Crystal & Symmetry & Case & Functional & Remark & Result \\
\hline
MgHfTiO5 & Cmc21 & +2.4% biaxial strain in the (001) plane & r2SCAN & - & first-shell Hf bond distance (max.) 2.209 Å; ε⊥ (normal to the (001) plane) -1.513 % \\
VNbHf2O8F2 & Cm & at p = 4 GPa & r2SCAN & doubtful: a label or description may not fit the structure that was computed & first-shell Hf bond distance (max.) 2.281 Å \\
HfSc2Pt2Ag3 & Amm2 & at 20 GPa & r2SCAN & - & first-shell Hf bond distance (max.) 2.645 Å; volume change -12.00 % \\
Hf2Ti2In & Pmmm & +1% biaxial strain in the (001) plane & r2SCAN & - & first-shell Hf bond distance (max.) 3.239 Å; ε⊥ (normal to the (001) plane) -0.964 % \\